Calculations on the reaction O-H* + MoO2Cl2 → O-MoO2Cl* + HCl at a full inhibitor layer of (dimethylamino)trimethylsilane (bound by SiMe3(NMe2) + H* → SiC3H9* + C2H7N; 0.7 per nm²) on methyl-functionalized amorphous SiO<sub>2</sub> (model of SiOCH) with 2.8 Si-CH<sub>3</sub>/nm² and 1.4 OH/nm² (lateral cell area 1.45 nm², under 10 Pa of gas) with transition-state theory on ωB97M-V//r²SCAN+rVV10 (remark: not checked against measurements; one patch of a glass that a learned potential made; the slab may have a lower form; with estimated vibrations) yield a log10 of the net rate per site in s⁻¹ at 250 °C, ignoring competing reactions of -6.5, a log10 of the net rate per site in s⁻¹ at 400 °C, ignoring competing reactions of -5.0 and a log10 of the net rate per site in s⁻¹ at 550 °C, ignoring competing reactions of -4.1.